Formula  Space group  System  Method  Remark  Result
monoclinic ZrO<sub>2</sub>  -  Al<sub>Zr</sub>, charge 0, spin 1/2, about C1 symmetry, nucleus: Zr with 7 O at 2.03 to 2.34 Å, 2.34 Å from the atom with the most spin  DFT-HSE06  a lower, rearranged state exists  quadrupole interaction constant eQV_zz/h for zirconium-91 -36.0 MHz; asymmetry parameter η 0.83; site spin magnetisation (Voronoi-cell integration) -0.010 electrons; s-orbital spin population in the atom's PAW sphere -0.002 electrons; integrated p spin density inside the atomic PAW sphere -0.001 electrons; integrated d spin density inside the atomic PAW sphere -0.007 electrons
HfZrO4  Pc  interstitial O, polar orthorhombic phase, Hf and Zr in alternate (001) planes, charge +1, spin 1/2, about C1 symmetry, nucleus: Zr with 7 O at 2.03 to 2.28 Å, 4.57 Å from the atom with the most spin  r2SCAN on HSE06 geometries  this charge is never the stable one  quadrupole interaction constant eQV_zz/h for zirconium-91 17.8 MHz; site spin magnetisation (Voronoi-cell integration) 0.003 electrons